Calculated properties

Sr2GaOsO6 in P4/mmm; HSE06; largest atomic moment 1.31 μB; magnetisation 0.00 T; lead of parallel spins over the best other order -167 meV per magnetic atom
cubic antiperovskite Li₃OCl; HSE06; formation energy -1.89 eV per atom
Mn₃O₂F₆ in C2/m; r2SCAN+U; formation energy -2.46 eV per atom
Cs2FeAuF6 in P4/mmm; r2SCAN+U; density 5.65 g/cm³; energy above competing phases 98 meV/atom
SiPH₆Br in R3; r2SCAN+D4; calculated band gap 5.26 eV
RbPd₃As₂ in C2/m; r2SCAN+rVV10; density 7.36 g/cm³; energy above competing phases 35 meV/atom; cohesive energy 3.83 eV/atom; states at Fermi level 0.41 per eV per atom
Ba4BiO2Br in P4mm; r2SCANh; net magnetic moment 0.00 μB per atom
RaThBr₆ in C2/c; HSE06; calculated least direct gap 5.07 eV
WMo2S4 in C2/m; r2SCAN+rVV10; volume 15.8 Å³ per atom
Mg₂TiSiO₆ in R3; r²SCAN; net magnetic moment 0.00 μB per atom
Ba₃Pb₄Te₅Se₂ in I4/mmm; r2SCAN+rVV10; density 6.68 g/cm³; energy above competing phases 37 meV/atom; cohesive energy 3.87 eV/atom
GdRe₄GeSi in P2/m; r²SCAN; bulk modulus 242 GPa